First-principles data

rev-vdW-DF2 predicts that O2/W(110) (remark: some starts fell apart, so it may be short-lived) has a d_min(O–W), adsorbate O to surface W of 1.83 Å and an internal O-O bond length of the adsorbate of 1.28 Å.